Within detailed balance with unit sticking on optB88-vdW//rev-vdW-DF2, EtCpH adsorbed on Ni-terminated δ-Ni2Si(100) (axes b < a < c) (EtCpH: 1-ethylcyclopentadiene) (remark: the same calculation in rev-vdW-DF2 missed its lab check on binding energies) is found to have a log10 of the desorption rate constant in s⁻¹ (200 °C) of -4.0, a log10 of the desorption rate constant in s⁻¹ (300 °C) of -0.1 and a log10 of the desorption rate constant in s⁻¹ (400 °C) of 2.7.

Within detailed balance with unit sticking on optB88-vdW//rev-vdW-DF2, the PH3 adsorbate on the Co/Si-terminated CoSi2(110) facet (remark: the same calculation in rev-vdW-DF2 missed its lab check on binding energies) is found to have a log10 of the desorption rate constant in s⁻¹ (200 °C) of 2.1, a log10 of the desorption rate constant in s⁻¹ (300 °C) of 4.5 and a log10 of the desorption rate constant in s⁻¹ (400 °C) of 6.1.

Within detailed balance with unit sticking on r²SCAN+rVV10//rev-vdW-DF2, Al(hfac)(CH3)2 adsorbed on Cu(111) (hfac: hexafluoroacetylacetonate) (remark: the same calculation in rev-vdW-DF2 missed its lab check on binding energies) is found to have a log10 of the desorption rate constant in s⁻¹ (200 °C) of 9.2, a log10 of the desorption rate constant in s⁻¹ (300 °C) of 10.6 and a log10 of the desorption rate constant in s⁻¹ (400 °C) of 11.6.

Within detailed balance with unit sticking on optB88-vdW//rev-vdW-DF2, the H2 adsorbate on Ni(111) (remark: the same calculation in rev-vdW-DF2 missed its lab check on binding energies) is found to have a log10 of the desorption rate constant in s⁻¹ (200 °C) of 12.5, a log10 of the desorption rate constant in s⁻¹ (300 °C) of 12.7 and a log10 of the desorption rate constant in s⁻¹ (400 °C) of 12.9.